Computed values

AlB2-type ScZn$_2$, biaxially strained by -1% in the (0001) plane
functional: PET-OMat-S (machine-learned potential)
remark: without LO-TO splitting
highest phonon wavenumber at q = 0 (without LO–TO splitting): 222 1/cm

trigonal CsCaLaCl$_6$ in P312
functional: PBEsol
incompressibility: 12 GPa

hexagonal Ti$_4$CuInN$_2$ in P-6m2
functional: rev-vdW-DF2
DOS within ~0.2 eV of E$_F$: 0.654 states/eV per atom

Pd2InGa in Fm-3m
functional: SCAN
DOS within ~0.2 eV of E$_F$: 0.364 states/eV per atom
Fermi velocity averaged over the Fermi surface: 9.342 10⁵ m/s

Ba2MgS2Br2 in I4/mmm
functional: r2SCAN
cell length a: 4.967 angstrom
lattice parameter c: 16.71 angstrom
density: 4.213 g cm⁻³
mean nearest-neighbor separation: 2.832 angstrom
minimum first-shell distance around Mg: 2.483 angstrom
longest Mg–neighbour distance in the first coordination sphere: 2.483 angstrom

monoclinic Sn$_3$Te$_2$I$_2$ in C2/m
functional: PBEsol
ΔE$_f$: -0.45 eV/atom

monoclinic LaBrClI in Pm, shear strain of +3.38% between the [100] and [010] directions
functional: PBEsol
softest optical mode frequency at q = 0 (negative if unstable): 62.46 1/cm

trigonal CV$_2$ in P-3m1, uniaxially strained by +3% along [0001], zero transverse strain
functional: HSE06
softest optical mode frequency at q = 0 (negative if unstable): 192.3 1/cm

M-type LuTaO$_4$ in C2/c, uniaxial strain ε = -1% along [001]
functional: PBEsol
remark: without LO-TO splitting
highest phonon wavenumber at q = 0 (without LO–TO splitting): 813 1/cm

monoclinic BiBr$_3$ in C2/m, biaxially strained by +0.5% in the (001) plane
functional: r2SCAN+rVV10
cell length a: 7.168 angstrom
b: 12.41 angstrom
lattice parameter c: 6.811 angstrom
density: 5.244 g cm⁻³
mean nearest-neighbor separation: 2.875 angstrom
minimum first-shell distance around Bi: 2.873 angstrom
experimental value: unstrained BiBr3 (P21/c): density 5.6 g/cm³

Cu3Au-type VIr$_3$
functional: PET-OMAD-S (machine-learned potential)
incompressibility: 323 GPa

Ag1 Ga2 Mo1 in P4/mmm, tetragonal
functional: HSE06
incompressibility: 151 GPa

BaZrAs2 in P63/mmc
functional: optB88-vdW
DOS within ~0.2 eV of E$_F$: 0.192 states/eV per atom

cubic Ba$_2$ScTaO$_6$ in Fm-3m, keeping the Ba$_2$FeTaO$_6$ lattice
functional: HSE06
remark: without LO-TO splitting
highest phonon wavenumber at q = 0 (without LO–TO splitting): 876 1/cm

orthorhombic Y$_3$GaO$_6$ in Cmc2$_1$, under 8 GPa pressure
functional: HSE06
softest optical mode frequency at q = 0 (negative if unstable): 96.51 1/cm

tetragonal VIrRh$_2$ in P4/mmm
functional: r2SCAN+rVV10
theoretical energy band gap: 0.00 eV

rhombohedral Ti$_2$Si$_3$C$_5$ in R3m
functional: r2SCAN
ΔE$_f$: -0.30 eV/atom

NaLiZrSe3 in C2/m
functional: HSE06
cell length a: 6.860 angstrom
b: 11.68 angstrom
lattice parameter c: 7.062 angstrom
density: 4.423 g cm⁻³
mean nearest-neighbor separation: 2.736 angstrom
lattice angle β of the conventional cell: 108.1 deg

Br4 Cs2 I2 Th1 in C2/m, monoclinic
functional: PBEsol
remark: doubtful
direction-averaged hole mass m$_h$ (harmonic mean): 1.739 m₀

trigonal V$_2$SiMoC$_4$ in P3m1
functional: LDA
remark: doubtful: it includes the strain energy of another functional's geometry
ΔE$_f$: 0.24 eV/atom

MoNi in P4/mmm, on the lattice of MoIr
functional: r2SCAN
mean nearest-neighbor separation: 2.753 angstrom
avg. NN distance at the Ni site (12 neighbors): 2.753 angstrom

rhombohedral TaS$_2$ in R-3m
functional: r2SCAN+rVV10
softest optical mode frequency at q = 0 (negative if unstable): 223.3 1/cm

trigonal LaYPd$_2$Ga$_2$ in P-3m1
functional: r2SCAN
V/N: 21.4 Å3/atom

rock-salt CrC, biaxially strained by -0.8% in the (110) plane
functional: r2SCAN+SOC
DOS within ~0.2 eV of E$_F$: 0.485 states/eV per atom
maximum site-projected spin moment: 2.162 μB
magnitude of the largest atomic orbital magnetic moment: 0.022 μB